Simulation summary

formula	case	method	remark	smallest bonded Cu–Cu distance [Å]	d_max(Cu–Cu) [Å]	d(Cu–Cl_ads) [Å]
bare Cu(111)	surface Cu atom (bonded to 9 Cu, and to Cl of the adsorbate; 0.1 Å above the adsorbate-free surface's top heavy atom; one of 3 alike) beside the adsorbed product of the step AlCl3 → AlCl2* + Cl*, coverage 1.14 per nm²	r2SCAN+rVV10	the product may have lower forms	2.47	2.62	2.35